Computed values

1. MoPt2-type VPt2, +1% (001) biaxial strain: DFT-HSE06 DOS within ~0.2 eV of EF 0.498 states/eV per atom, ⟨vF⟩ 6.439 10⁵ m/s, E(ε) − E(0) 4.252 meV/atom, average in-plane normal stress (+ tensile, − compressive) 4.700 GPa
2. SrPtAuIn (R3m): r²SCAN+SOC DOS within ~0.2 eV of EF 0.419 states/eV per atom, ⟨vF⟩ 7.278 10⁵ m/s
3. Ru2AlSi (Fm-3m), +1% uniaxial strain along [110], other dimensions held: mTASK DOS within ~0.2 eV of EF 0.364 states/eV per atom, ⟨vF⟩ 7.182 10⁵ m/s
4. HfZrSi (P4/nmm), on the lattice of HfTiSi: AM05 DOS within ~0.2 eV of EF 0.437 states/eV per atom
5. Ba2Hg3Ga (Pmm2), keeping the Ba2Ag3Ga lattice: optB88-vdW (remark: doubtful) DOS within ~0.2 eV of EF 0.746 states/eV per atom
6. Mg2ScPd3 (P4/mmm), -1.5% uniaxial strain along [110]: DFT-r2SCAN DOS within ~0.2 eV of EF 0.432 states/eV per atom, uniaxial stress (+ tensile, − compressive) -2.218 GPa
7. Ag2RuBr6 (Fm-3m): PBEsol+SOC (remark: not the ground state) DOS within ~0.2 eV of EF 0.512 states/eV per atom, highest spin magnetic moment among all atomic sites 1.221 Bohr magnetons, largest orbital moment magnitude on any atom 0.123 Bohr magnetons
8. NbV2N (C2/m): DFT-PBEsol DOS within ~0.2 eV of EF 0.649 states/eV per atom, ⟨vF⟩ 3.132 10⁵ m/s, Voigt–Reuss–Hill shear modulus 106.2 GPa, VRH Young's modulus 277.2 GPa, direction-averaged ωp 4.096 eV, product of resistivity and electron mean free path, averaged over directions 11.49 10⁻¹⁶ Ω m²